DFT results

PET-OMat-S (machine-learned potential) run on chalcopyrite BeGeP2, uniaxially strained by -3% along [001] finished: strain energy = 5.671 meV/atom, applied uniaxial stress (σ > 0 for tension) = -3.373 GPa
DFT-PBEsol run on AgGaSiO4 [I212121], at 3 GPa finished: reciprocal of the direction-averaged inverse hole effective mass = 1.615 m0